When PbZnSe2 (space group P3m1) is calculated with PET-MAD-S 1.6 (machine-learned potential), the frequency of the lowest Γ-point optical mode (negative values denote imaginary frequencies) is -38.16 1/cm. When tetragonal Co₂PtPd (space group P4/mmm) is calculated with EAM (force field), the frequency of the lowest Γ-point optical mode (negative values denote imaginary frequencies) is 96.29 1/cm. We ran GGA-PBEsol on orthorhombic HZO (HfZrO₄) (space group Cmmm) (+3% uniaxial strain along [100], other dimensions held) and found that its frequency of the lowest Γ-point optical mode (negative values denote imaginary frequencies) is 104.1 1/cm, its direction-averaged optical dielectric constant is 4.930 and its long-wavelength index of refraction (isotropic average) is 2.220. We ran GGA-PBE on corundum-type indium sulfide (+1.6% biaxial strain in the (0001) plane) and found that its frequency of the lowest Γ-point optical mode (negative values denote imaginary frequencies) is 59.13 1/cm. We ran r2SCAN meta-GGA on trigonal HgZn₃S₃Se (space group P3m1) and found that its frequency of the lowest Γ-point optical mode (negative values denote imaginary frequencies) is 28.98 1/cm. When rhombohedral Ga₂PAs (space group R3m) (on the lattice of In2PAs) is calculated with MACE-MPA-0 (machine-learned potential), the frequency of the lowest Γ-point optical mode (negative values denote imaginary frequencies) is 77.24 1/cm. We ran r2SCAN meta-GGA on orthorhombic TaW (space group Cmmm) and found that its frequency of the lowest Γ-point optical mode (negative values denote imaginary frequencies) is 144.8 1/cm. We ran MACE-MPA-0 (machine-learned potential) on monoclinic Li₄HfCO₆ (space group C2) and found that its frequency of the lowest Γ-point optical mode (negative values denote imaginary frequencies) is -74.72 1/cm.